* complex of added chlorine and a trivalent silicon center (back-bonded to three O) near the interface in SiO2-covered polar-face 4H-SiC, 4.6 Å inside the amorphous SiO2 layer from interface 1, which it forms with the Si face ((0001)) of 4H-SiC: HISS (remark: one site in one model; the site was built around H, so may be tight; a lower structure may be missing; not checked against measurements) binding energy with respect to atomic Cl (positive = exothermic binding), q = 0 → 0 4.70 eV, E_bind relative to an isolated Cl atom (Fermi energy at the 4H-SiC VBM, positive for exothermic binding) 2.29 eV, Cl binding energy relative to the gas-phase atom (positive when bound, EF midway between the VBM and CBM of 4H-SiC) 4.13 eV, binding energy relative to an isolated Cl atom with the Fermi level at the conduction band minimum of 4H-SiC (positive = bound) 4.65 eV
* an O vacancy with added Cl near the interface of amorphous SiO2 on amorphous InGaZnO4, 0.3 Å into the amorphous SiO2 from interface 1: HSE06 (remark: one site in one model; not checked against measurements) binding energy with respect to atomic Cl (positive = exothermic binding), q = +1 → +1 3.44 eV
* missing O atom with Cl added, near the boundary of amorphous HfO2 on amorphous In2O3, in the amorphous In2O3, 6.5 Å away from interface 1: r²SCAN (remark: one site in one model; a lower structure may be missing; not checked against measurements) E_bind of Cl (isolated-atom reference, positive = stable against loss of the atom), EF at the amorphous In2O3 VBM 2.42 eV, energy gain on capture of a free Cl atom (positive if bound), Fermi level at the centre of the a-In2O3 gap 2.98 eV, binding energy with respect to atomic Cl (positive = exothermic binding) at EF = EC of amorphous In2O3 3.54 eV
* O vacancy–Cl complex near the amorphous Al2O3/bixbyite In2O3(001) interface, in the amorphous Al2O3, 5.2 Å away from interface 1: HSE06 (remark: one site in one model; a nearby site is lower; a lower state of another sort isn't counted; a lower structure may be missing; not checked against measurements) Eb(Cl) (isolated-atom reference, EF = EV of bixbyite In2O3, positive if bound) 0.88 eV, chlorine binding energy referenced to the isolated atom (Fermi energy at the center of the bixbyite In2O3 bandgap, positive if favorable) 2.18 eV
* As dangling bond (backed by one As, one Ga and one In) with added Cl near the interface of Al2O3 on As-terminated In0.5Ga0.5As(001), in the In0.5Ga0.5As, 0.9 Å away from interface 1 with Al2O3, top (001) face, arsenic termination: HSE06 (remark: one site in one model; the site was built around H, so may be tight; a lower structure may be missing; the passivant doesn't stay bonded at the defect; the defect moves or rebonds away from this site; not checked against measurements) binding energy with respect to atomic Cl (positive = exothermic binding), q = -1 → -1 2.95 eV, binding energy relative to an isolated Cl atom with the Fermi level at midgap of In0.5Ga0.5As (positive = bound) 2.95 eV, Cl removal energy referenced to the free atom at EF = Ev + Eg of In0.5Ga0.5As (positive if bound) 3.13 eV
* an O vacancy with added Cl near the interface of amorphous Al2O3 on amorphous InGa3Zn2O8, 0.3 Å into the amorphous InGa3Zn2O8 from interface 1: HSE06 (remark: one site in one model; includes a wider rearrangement of the stack; a lower structure may be missing; not checked against measurements) E_bind of Cl (isolated-atom reference, positive = stable against loss of the atom), EF at the amorphous InGa3Zn2O8 VBM -0.45 eV, energy gain on capture of a free Cl atom (positive if bound), Fermi level at the centre of the a-InGa3Zn2O8 gap 0.98 eV, binding energy with respect to atomic Cl (positive = exothermic binding) at EF = EC of amorphous InGa3Zn2O8 2.41 eV
* missing O atom with Cl added, near the boundary of amorphous Al2O3 on amorphous InGaZnO4, in the amorphous Al2O3, 1.2 Å away from interface 1: HSE06 (remark: one site in one model; includes a wider rearrangement of the stack; a lower structure may be missing; not checked against measurements) E_bind of Cl (isolated-atom reference, positive = stable against loss of the atom), EF at the amorphous InGaZnO4 VBM -0.24 eV, energy gain on capture of a free Cl atom (positive if bound), Fermi level at the centre of the a-InGaZnO4 gap 1.07 eV, binding energy with respect to atomic Cl (positive = exothermic binding) at EF = EC of amorphous InGaZnO4 2.38 eV